A loss peak (mostly the O-H stretch of OH bonded to Ta; the higher in wavenumber of 2 such) in the infrared difference spectrum (after less before, reacting groups only, field normal to the surface, 20 cm-1 line width) of the step Ta-O-H* + HfCl4 → Ta-O-HfCl3* + HCl (earlier: TaCl5 binds at O-H and loses Cl as HCl, then H2O replaces the grafted group's Cl with OH, releasing HCl (four times)) on (101)-oriented alpha-cristobalite SiO₂ with 4.9 Q3 Si-OH surface sites per nm² (slab model with a cell area of 1.6 nm²) was studied in r²SCAN+rVV10 (remark: such values missed their lab check in r2SCAN+rVV10; the product may have lower forms), where its harmonic wavenumber equals 3839 cm-1.